Calculations on the Cr interstitial in zincblende GaP in F-43m with HSE (remark: a lower state may be missing; a charge may not be stable; this method missed its lab check) yield a max. stable charge state q of 2 e.

With HSE, we obtain for a Sn-for-B substitution in Al7BN8 in Cm (an ordered alloy) (remark: this method missed its lab check) a max. stable charge state q of 1 e and a q_min (lowest stable charge state) of -1 e.

With HSE, we obtain for a Si-for-Mg substitution in sellaite (MgF2) (remark: a further charge may be stable) a max. stable charge state q of 2 e and a q_min (lowest stable charge state) of 0.00 e.

With r²SCAN with HSE06 band edges, we obtain for a Ge-for-Al substitution in α-AlF3 (remark: a further charge may be stable; this method missed its lab check) a max. stable charge state q of 1 e and a q_min (lowest stable charge state) of -1 e.

With DD-RSH-CAM, we obtain for an Au-for-Al substitution in wurtzite AlN in P63mc a max. stable charge state q of 2 e and a q_min (lowest stable charge state) of -2 e.

Calculations on the F interstitial in ceria (CeO2) in Fm-3m with r²SCAN with HSE06 band edges (remark: a lower state may be missing; the guest may have taken a host atom's site; a charge may not be stable; a further charge may be stable) yield a max. stable charge state q of 3 e.

Calculations on an In-for-Cd substitution in cubic CdS in F-43m with DD-RSH-CAM (remark: a further charge may be stable; this method missed its lab check) yield a max. stable charge state q of 1 e and a q_min (lowest stable charge state) of 0.00 e.

With r²SCAN with HSE06 band edges, we obtain for interstitial Mn in diamond cubic Si in Fd-3m (remark: a lower state may be missing; a charge may not be stable) a max. stable charge state q of 2 e.

With r²SCAN with HSE06 band edges, we obtain for As on Ti's site in tetragonal PbTiO3 in P4mm (remark: this method missed its lab check) a max. stable charge state q of 1 e and a q_min (lowest stable charge state) of -1 e.

Calculations on the Fe interstitial in cubic diamond (C) with r²SCAN with HSE06 band edges (remark: a lower state may be missing; a charge may not be stable) yield a max. stable charge state q of 2 e.

Calculations on interstitial B in wurtzite BeO in P63mc with HSE (remark: a lower state may be missing; the guest may have taken a host atom's site; this method missed its lab check) yield a max. stable charge state q of 3 e.

Calculations on a Mg-for-Ge substitution in cristobalite-like GeSe2 in I-42d with DD-RSH-CAM (remark: a further charge may be stable) yield a max. stable charge state q of 0.00 e and a q_min (lowest stable charge state) of -2 e.

Calculations on a Zn-for-In substitution in zincblende InAs in F-43m with DD-RSH-CAM (remark: this method missed its lab check) yield a max. stable charge state q of 0.00 e and a q_min (lowest stable charge state) of -1 e.

Calculations on a Cl-for-O substitution in zincite (ZnO) with DD-RSH-CAM (remark: a further charge may be stable; this method missed its lab check) yield a max. stable charge state q of 1 e and a q_min (lowest stable charge state) of 0.00 e.

With DD-RSH-CAM, we obtain for As on C's site in 3C-SiC in F-43m (remark: a further charge may be stable; this method missed its lab check) a max. stable charge state q of 1 e and a q_min (lowest stable charge state) of 0.00 e.

Calculations on the Fe interstitial in zincblende InSb in F-43m with HSE (remark: a lower state may be missing; a charge may not be stable; a further charge may be stable; this method missed its lab check) yield a max. stable charge state q of 2 e.

With DD-RSH-CAM, we obtain for a Li-for-Mo substitution in 2H-MoS2 a max. stable charge state q of 0.00 e.

Calculations on the C interstitial in 2H-WS2 in P63/mmc with DD-RSH-CAM (remark: a lower state may be missing; this method missed its lab check) yield a max. stable charge state q of 0.00 e and a q_min (lowest stable charge state) of -2 e.

With DD-RSH-CAM, we obtain for B on Zn's site in ZnTe in F-43m (remark: this method missed its lab check) a max. stable charge state q of 1 e and a q_min (lowest stable charge state) of -1 e.

Calculations on Sn on In's site in In3AlAs4 in P-43m (an ordered alloy) with HSE (remark: this method missed its lab check) yield a max. stable charge state q of 1 e and a q_min (lowest stable charge state) of 0.00 e.

Calculations on an Ag-for-Ga substitution in α-Ga2O3 in R-3c with r²SCAN with HSE06 band edges yield a max. stable charge state q of 2 e and a q_min (lowest stable charge state) of -2 e.

Calculations on a Mg-for-Zr substitution in HfZrO4 in P-1 (an ordered alloy) with HSE (remark: a charge may not be stable) yield a max. stable charge state q of 2 e.

With r²SCAN with HSE06 band edges, we obtain for B on Ge's site in diamond-cubic Ge in Fd-3m (remark: this method missed its lab check) a max. stable charge state q of 0.00 e and a q_min (lowest stable charge state) of -1 e.

With r²SCAN with HSE06 band edges, we obtain for the Pd interstitial in sinoite (Si2ON2) (remark: a lower state may be missing) a max. stable charge state q of 2 e and a q_min (lowest stable charge state) of -2 e.

Calculations on a Cu-for-Ti substitution in rutile TiO2 with r²SCAN with HSE06 band edges (remark: a further charge may be stable; this method missed its lab check) yield a max. stable charge state q of 0.00 e and a q_min (lowest stable charge state) of -3 e.

Calculations on an As-for-Mg substitution in MgAl2O4 spinel in Fd-3m with r²SCAN with HSE06 band edges yield a max. stable charge state q of 3 e and a q_min (lowest stable charge state) of -1 e.

Calculations on the Mo interstitial in hexagonal La2O3 with r²SCAN with HSE06 band edges (remark: a lower state may be missing; a further charge may be stable) yield a max. stable charge state q of 6 e and a q_min (lowest stable charge state) of 0.00 e.

With r²SCAN with HSE06 band edges, we obtain for Si on Y's site in YAG (Y3Al5O12) in Ia-3d (remark: this method missed its lab check) a max. stable charge state q of 1 e and a q_min (lowest stable charge state) of -1 e.

Calculations on a Cl-for-F substitution in fluorite CaF2 with DD-RSH-CAM (remark: a further charge may be stable; the carriers may be the host's own; a charge may not be stable) yield a max. stable charge state q of 4 e.

Calculations on an As-for-O substitution in ferroelectric LiTaO3 in R3c with HSE (remark: a further charge may be stable; not checked against measurements) yield a max. stable charge state q of 3 e and a q_min (lowest stable charge state) of -1 e.

With r²SCAN with HSE06 band edges, we obtain for a Fe-for-Zn substitution in sphalerite ZnSe (remark: this method missed its lab check) a max. stable charge state q of 1 e.

With HSE, we obtain for a H-for-Sb substitution in zincblende GaSb in F-43m (remark: a charge may not be stable; a further charge may be stable) a max. stable charge state q of 2 e.